Calculated properties

[r2SCAN+rVV10] low-k organosilicate glass (SiCOH) with a 1:1 CH3:Si ratio (Si22C22O33H66 supercell), reaction Si-CH3 + HBr → Si-Br + CH4 of one molecule with one Si-CH3 bond, saddle-point configuration for a single 1.84 Å bond chosen for a low saddle-point energy, nearest neighbours 3 O and 1 C for the attacked Si, 3 H and 1 Si for the leaving C, angles to the bond at the latter 111°, 111° and 112° (remark: the glass is a bond-switching model): imaginary wavenumber with the rest of the glass held still = 86 cm-1, distance from the attacked Si to the leaving C = 2.32 Å, distance from the attacked Si to the molecule's Br = 2.94 Å, distance from the molecule's Br to the transferred H = 2.21 Å, distance from the leaving C to the transferred H = 1.16 Å
[r2SCAN+rVV10] amorphous-phase Si4O5N2, reaction Si-N + HCl → Si-Cl + H-N of one molecule with one Si-N bond, saddle point for a typical Si–N bond (1.73 Å), Si coordinated by 2 O and 2 N, leaving N coordinated by 3 Si, angles to the bond 107° and 129° (remark: a learned potential made the glass; the attacked bond doesn't fully break): imaginary wavenumber with the rest of the glass held still = 346 cm-1, distance from the attacked Si to the leaving N = 1.82 Å, distance from the attacked Si to the molecule's Cl = 2.75 Å, distance from the molecule's Cl to the transferred H = 1.76 Å, distance from the leaving N to the transferred H = 1.17 Å
[r2SCAN+rVV10] amorphous GeS2, reaction S-S + CH3OH → S-OCH3 + H-S of one molecule with one S-S bond, at one 2.05 Å bond picked as typical, with the attacked S bonded to 1 S and 1 Ge, and the leaving S to 1 S and 1 Ge at an angle of 101° to the bond, at the transition state (remark: a learned potential made the glass; the highest of 2 saddles): imaginary wavenumber with the rest of the glass held still = 440 cm-1, distance from the attacked S to the leaving S = 2.07 Å, distance from the attacked S to the molecule's O = 2.12 Å, distance from the molecule's O to the transferred H = 1.94 Å, distance from the leaving S to the transferred H = 1.40 Å